Calculations on Ti2GaN in R-3m (+2.25% shear deformation between [1-100] and [0001]) with PET-OMat-S (machine-learned potential) (remark: without LO-TO splitting) yield a highest phonon wavenumber at q = 0 (without LO–TO splitting) of 602 cm^-1.
Calculations on Cd3SbCl3 in Pm with TASK yield an electron effective mass m* of 0.30 mₑ.
With r²SCAN+SOC, we obtain for Hf4C3N in Cmmm a ΔHf of -1.39 eV/atom.
With r2SCAN meta-GGA, we obtain for SrLaPt2Sb2 in P-3m1 a density of states within about 0.2 eV of the Fermi energy of 0.315 states/eV per atom.
With HISS+SOC, we obtain for ordered CaHf0.5Zr0.5O3 in C2/m a theoretical electronic band gap of 5.50 eV.
With GGA-PBEsol, we obtain for Si4C3Ge in Pmm2 (under biaxial strain of +2% in the (001) plane, other dimensions fixed) a theoretical electronic band gap of 0.00 eV.
With r2SCAN meta-GGA, we obtain for Hf2Mo in Cmcm (+1% [010] uniaxial strain) a density of states within about 0.2 eV of the Fermi energy of 1.074 states/eV per atom.
Calculations on W2Ta in Cmcm with HSE06 hybrid DFT yield a mean atomic volume of 16.4 Å^3/atom.
Calculations on SrMgPCl in P3m1 with DFT-LDA yield a mean atomic volume of 25.3 Å^3/atom.
Calculations on La5Ag in P4/mmm (+1% biaxial strain in the (110) plane) with HSE12s yield a theoretical electronic band gap of 0.00 eV.
With PET-OMAD-S (machine-learned potential), we obtain for dihafnium silicide (Hf2Si) in I4/mcm (remark: without LO-TO splitting) a highest phonon wavenumber at q = 0 (without LO–TO splitting) of 330 cm^-1.
When V3Ir (A15, Pm-3n) is measured, the band gap is 0 eV (a metal, no gap). Calculations on V3Ir in Fm-3m with M11-L yield a theoretical electronic band gap of 0.00 eV.